DFT results

Task: estimate the r2SCAN result for RhCoY2 (No. 38).
Answer: number of 4d electrons per yttrium atom in filled states 2.0, DOS-weighted average of E − E_F over occupied Y 4d states -1.96 eV, number of 3d electrons per cobalt atom in filled states 7.8, DOS-weighted average of E − E_F over occupied Co 3d states -2.08 eV, number of 4d electrons per rhodium atom in filled states 8.5 and DOS-weighted average of E − E_F over occupied Rh 4d states -2.46 eV

Q: What does r2SCAN give for La3PO3 (C2/m)?
A: The number of 2p electrons per oxygen atom in filled states is 4.7 and the band center ε_2p − E_VBM of occupied O states is -3.99 eV.

Task: estimate the r2SCAN+rVV10 result for Rb2IrCl4F2 (C2/m).
Answer: number of 2p electrons per fluorine atom in filled states 5.6 and band center ε_2p − E_VBM of occupied F states -4.31 eV

Task: estimate the r2SCAN result for SrI2O6 (No. 2).
Answer: number of 5p electrons per iodine atom in filled states 2.2, band center ε_5p − E_VBM of occupied I states -4.81 eV, number of 2p electrons per oxygen atom in filled states 5.0 and band center ε_2p − E_VBM of occupied O states -2.05 eV

Q: What does r2SCAN give for AlIrRhZr (No. 216)?
A: The number of 3p electrons per aluminum atom in filled states is 2.2 and the DOS-weighted average of E − E_F over occupied Al 3p states is -4.17 eV.

Task: estimate the r2SCAN result for SnPd5La2 (No. 107).
Answer: number of 5s electrons per tin atom in filled states 1.4, DOS-weighted average of E − E_F over occupied Sn 5s states -7.72 eV, number of 5p electrons per tin atom in filled states 2.9 and DOS-weighted average of E − E_F over occupied Sn 5p states -2.54 eV

Q: What does r2SCAN give for Ir5MgY2B2 (No. 127)?
A: The number of 4d electrons per yttrium atom in filled states is 2.2, the DOS-weighted average of E − E_F over occupied Y 4d states is -3.23 eV, the number of 5d electrons per iridium atom in filled states is 8.0, the DOS-weighted average of E − E_F over occupied Ir 5d states is -3.08 eV, the number of 2p electrons per boron atom in filled states is 2.5 and the DOS-weighted average of E − E_F over occupied B 2p states is -4.88 eV.

Task: estimate the r2SCAN+rVV10 result for SbO2H5Cl6 (No. 15).
Answer: number of 1s electrons per hydrogen atom in filled states 0.4, band center ε_1s − E_VBM of occupied H states -7.74 eV, number of 3p electrons per chlorine atom in filled states 5.4 and band center ε_3p − E_VBM of occupied Cl states -1.39 eV

Task: estimate the r2SCAN+rVV10 result for C16H20O2 (P-1).
Answer: number of 2p electrons per carbon atom in filled states 2.9, band center ε_2p − E_VBM of occupied C states -5.27 eV, number of 1s electrons per hydrogen atom in filled states 0.7, band center ε_1s − E_VBM of occupied H states -5.62 eV, number of 2p electrons per oxygen atom in filled states 4.2 and band center ε_2p − E_VBM of occupied O states -5.05 eV

Q: What does r2SCAN+rVV10 give for BiAu (No. 225)?
A: The number of 5d electrons per gold atom in filled states is 9.6, the DOS-weighted average of E − E_F over occupied Au 5d states is -4.71 eV, the number of 6s electrons per bismuth atom in filled states is 1.9, the DOS-weighted average of E − E_F over occupied Bi 6s states is -11.06 eV, the number of 6p electrons per bismuth atom in filled states is 3.3 and the DOS-weighted average of E − E_F over occupied Bi 6p states is -3.32 eV.

Q: What does r2SCAN give for UY4P5 (No. 71)?
A: The number of 4d electrons per yttrium atom in filled states is 2.0, the number of 6d electrons per uranium atom in filled states is 2.6, the number of 5f electrons per uranium atom in filled states is 2.9, the DOS-weighted average of E − E_F over occupied U 5f states is -0.79 eV, the number of 3p electrons per phosphorus atom in filled states is 3.9 and the DOS-weighted average of E − E_F over occupied P 3p states is -2.68 eV.

Q: What does r2SCAN give for Mo6GaAl (Pm-3)?
A: The number of 4d electrons per molybdenum atom in filled states is 5.3, the DOS-weighted average of E − E_F over occupied Mo 4d states is -2.72 eV, the number of 4s electrons per gallium atom in filled states is 1.0, the DOS-weighted average of E − E_F over occupied Ga 4s states is -7.75 eV, the number of 4p electrons per gallium atom in filled states is 2.3 and the DOS-weighted average of E − E_F over occupied Ga 4p states is -3.45 eV.

Task: estimate the r2SCAN result for Sc5HfCu6 (Cmmm).
Answer: number of 3d electrons per scandium atom in filled states 1.9, DOS-weighted average of E − E_F over occupied Sc 3d states -1.96 eV, number of 5d electrons per hafnium atom in filled states 3.4, DOS-weighted average of E − E_F over occupied Hf 5d states -2.32 eV, number of 3d electrons per copper atom in filled states 9.7 and DOS-weighted average of E − E_F over occupied Cu 3d states -3.45 eV

Q: What does r2SCAN+rVV10 give for Cd3ZnBr8 (R-3m)?
A: The number of 4d electrons per cadmium atom in filled states is 10, the band center ε_4d − E_VBM of occupied Cd states is -7.03 eV, the number of 3d electrons per zinc atom in filled states is 10, the band center ε_3d − E_VBM of occupied Zn states is -5.45 eV, the number of 4p electrons per bromine atom in filled states is 5.6 and the band center ε_4p − E_VBM of occupied Br states is -1.48 eV.

Task: estimate the r2SCAN+rVV10 result for La4SnBiSe2 (P2/m).
Answer: number of 5d electrons per lanthanum atom in filled states 2.0, DOS-weighted average of E − E_F over occupied La 5d states -2.57 eV, number of 4f electrons per lanthanum atom in filled states 0.2, DOS-weighted average of E − E_F over occupied La 4f states -1.86 eV, number of 5s electrons per tin atom in filled states 1.3 and DOS-weighted average of E − E_F over occupied Sn 5s states -6.79 eV

Task: estimate the r2SCAN result for Ti2Pd2InAl (P-6m2).
Answer: number of 5p electrons per indium atom in filled states 2.5, DOS-weighted average of E − E_F over occupied In 5p states -3.06 eV, number of 3p electrons per aluminum atom in filled states 2.4 and DOS-weighted average of E − E_F over occupied Al 3p states -2.98 eV